1. Pb3Se5Sn2 in R-3m, rhombohedral, (11-20)-oriented surface, 6.4 Å film: GGA-PBEsol surface formation energy 0.54 J/m^2
2. ordered WGe0.5Si1.5 in P2_1/m, monoclinic, (010)-oriented surface, 9.1 Å film: HSE06 hybrid DFT (remark: doubtful: it includes the strain energy of another functional's geometry) surface formation energy 2.45 J/m^2
3. Hf6PtSe2 in P-62m, hexagonal, (10-10)-oriented surface, 19.2 Å film: PET-MAD-S 1.6 (machine-learned potential) surface formation energy 1.19 J/m^2
4. Co2InNb2 in P4/mbm, tetragonal, (100)-oriented surface, 7.0 Å film: MS0 (remark: doubtful: it includes the strain energy of another functional's geometry) surface formation energy 2.31 J/m^2
5. AlCaPt in Pbcm, orthorhombic, (010)-oriented surface, 15.1 Å film: MACE-MPA-0 (machine-learned potential) surface formation energy 1.19 J/m^2
6. ordered ScTa0.5Nb0.5Ge in P-4m2, tetragonal, (001)-oriented surface, 22.1 Å film: r2SCAN meta-GGA surface formation energy 1.09 J/m^2
7. InMgPt in I4mm, tetragonal, (100)-oriented surface, 13.9 Å film: PET-OMat-S (machine-learned potential) surface formation energy 1.07 J/m^2
8. BaGeLi2O4 in I-42m, tetragonal, (100)-oriented surface, 5.4 Å film: HISS+SOC (remark: doubtful: it includes the strain energy of another functional's geometry) surface formation energy 0.76 J/m^2